Simulation summary

α-cristobalite SiO$_{2}$(101) surface with 4.9 single silanol groups/nm², reaction O-WCl5* + H2O → O-WCl4(OH)* + HCl (co-reactant's ligand exchange; following O-H* + WCl6 → O-WCl5* + HCl; the grafted W is bonded to one O of the surface), cell area 1.63 nm² / HSE06-D3(BJ)//r2SCAN+rVV10 (remark: not checked against measurements) / adsorption energy before reaction (negative if bound) -0.77 eV / reaction energy (from the separated reactants to the separated products) -0.11 eV / reaction energy (from the separated reactants to the separated products, at the best site found) -0.18 eV / reaction energy (from the separated reactants to the adsorbed products, before desorption) -0.43 eV / desorption energy of the gaseous product 0.33 eV
hydroxylated m-HfO$_{2}$($\bar{1}$11) (2.3 terminal OH nm⁻², 2.3 bridging OH nm⁻²), reaction O-H* + HfCl4 → O-HfCl3* + HCl (first ligand exchange), 1.31 nm² supercell / r2SCAN+rVV10 (remark: not checked against measurements; other bonds change too) / adsorption energy before reaction (negative if bound) -3.01 eV
Si(111), with one H on each top Si atom, etch step (*Si)3Si(OCH3) + HCl(g) → (*Si)2SiCl(OCH3) + *SiH (HCl breaking the Si-Si back bond), 1.15 nm² cell / HSE06-D3(BJ)//r2SCAN+rVV10 (remark: not checked against measurements) / adsorption energy before reaction (negative if bound) -0.37 eV / reaction energy (from the separated reactants to the product) -0.08 eV
α-Al$_{2}$O$_{3}$(0001) slab with a fluorinated surface holding 10.2 F per nm², ligand transfer F* + SiCl4 → Cl* + SiFCl3, which hands Cl to a top Al atom (originally bonded to 2 O and 2 F; already with 1 Cl in place of as many F), 1.37 nm² supercell / HSE06-D3(BJ)//r2SCAN+rVV10 (remark: not checked against measurements; the starting surface has a lower form) / adsorption energy before reaction (negative if bound) -0.43 eV / reaction energy (from the separated reactants to the adsorbed products, before desorption) 0.31 eV / reaction energy (from the separated reactants to the separated products, in the surface's lowest form found) 0.61 eV
Ge(100)-(2×1), with one H on each dimer atom, etch step (*Ge)2Ge(OH)2 + H2O(g) → (*Ge)Ge(OH)3 + *GeH (H2O breaking the Ge-Ge back bond; once the site has reacted with 1 H2O), 1.28 nm² cell / rev-vdW-DF2//r2SCAN+rVV10 (remark: not checked against measurements) / adsorption energy before reaction (negative if bound) -0.48 eV / reaction energy (from the separated reactants to the product) 0.29 eV
dimerized Si$_{0.5}$Ge$_{0.5}$(100)-(2×1) with all dimer atoms singly capped by chlorine, etch step (*Ge)(*Si)GeCl2 + HCl(g) → (*Ge)GeCl3 + *SiH (HCl breaking the Ge-Si back bond; once the site has reacted with 1 HCl), at the Ge that loses its 2.41 Å bond, starting from Cl at 2.17 and 2.18 Å, Si at 2.41 Å and Ge at 2.45 Å, 1.22 nm² surface cell / r2SCAN+rVV10 (remark: not checked against measurements; includes the strain of a crowded layer; one random arrangement of the alloy) / adsorption energy before reaction (negative if bound) -0.21 eV / reaction energy (from the separated reactants to the product) -0.42 eV
NH$_{2}$/NH-terminated β-Si$_{3}$N$_{4}$(0001) (6.0 NH$_{2}$/nm², 6.0 NH/nm²), etch step (*N)TiF3 + HCl(g) → *NH + TiClF3(g) (HCl breaking the last Ti-N back bond; once the site has reacted with 2 HF; Ti in place of the reacting Si atom; the site also has a dative bond to *NH; the site also has a dative bond to *NH2), cell area 1.50 nm² / RPBE//r2SCAN+rVV10 (remark: not checked against measurements; a proton is already shared or passed in the adsorbed state; the reference surface relaxed to a lower form) / adsorption energy before reaction (negative if bound) -0.55 eV